Simulation summary

r²SCAN predicts that CuPd$_3$Sb (P2$_1$/m, monoclinic) has a plasma frequency of 4.30 eV, a rms Fermi velocity of 6.28 ×10⁵ m/s, a resistivity times mean free path of 17.5 ×10⁻¹⁶ Ω m², a lowest plasma frequency of 3.70 eV, a highest plasma frequency of 5.02 eV and a resistivity times mean free path along best axis of 13.2 ×10⁻¹⁶ Ω m².

HSE06 gives AgF$_4$Pd (P2$_1$/c, monoclinic) a sizes of the largest moments within atomic spheres (Pd) of 0.63 μB.